crystal; symmetry; system; method; remark; isotropic hyperfine interaction with the ²⁹Si nucleus [MHz]; ²⁹Si anisotropic HFCC A_aniso (A∥ = A_iso + 2A_aniso) [MHz]
4H-silicon carbide; -; Si_i, 4H polytype, charge +1, spin 1/2, about C1 symmetry, nucleus: Si with 4 C at 1.87 to 1.89 Å, 2.93 Å from the atom with the most spin; r2SCAN on HSE06 geometries; "this charge is never the stable one; probably depends on the cell's size; sensitive to the k-mesh; rough, as it's sensitive to the k-mesh; the isotropic part lacks core polarization"; -43.6; -1.31
α-aluminium oxide; -; Hf_Al–Si_Al, charge -1, spin 1/2, about C3 symmetry, nucleus: Si with 3 O at 1.87 Å, part of the defect and with the most spin; r2SCAN on HSE06 geometries; "this charge is never the stable one; the isotropic part lacks core polarization"; -912; -59.4
β-Si3N4; P63/m; Nb on Si's site, charge 0, spin 1/2, about Cs symmetry, nucleus: Si with 4 N at 1.69 to 1.74 Å, 3.03 Å from the atom with the most spin, mean of 2 alike; PBEsol on HSE06 geometries; the isotropic part lacks core polarization; -42.5; -2.52
zircon-type hafnium orthosilicate; -; Al_Si–V_O, charge 0, spin 1/2, about Cs symmetry, nucleus: Si with 4 O at 1.63 to 1.65 Å, 5.46 Å from the atom with the most spin; PBEsol on HSE06 geometries; the isotropic part lacks core polarization; -20.2; -0.65
α-quartz silicon dioxide; -; Cd_Si, charge -1, spin 1/2, about C1 symmetry, nucleus: Si with 4 O at 1.60 to 1.66 Å, 1.66 Å from the atom with the most spin; DFT-HSE06; the isotropic part lacks core polarization; 39.0; -1.05
diamond cubic Si; Fd-3m; Au on Si's site next to Sb on Si's site, charge 0, spin 1, about C3v symmetry, nucleus: Si with 3 Si at 2.31 to 2.35 Å and 1 Au at 2.39 Å, 2.39 Å from the atom with the most spin, mean of 3 alike; DD-PBE0 on HSE06 geometries; "the ground state is unsure; the isotropic part lacks core polarization"; -41.0; -13.8
zinc-blende SiGe; F-43m; Mn on Si's site, an ordered alloy, charge +1, spin 1, about Td symmetry, nucleus: Si with 4 Ge at 2.40 Å, 5.55 Å from the atom with the most spin, mean of 6 alike; DD-PBE0 on HSE06 geometries; "may be spin-contaminated; the isotropic part lacks core polarization"; -0.59; -0.25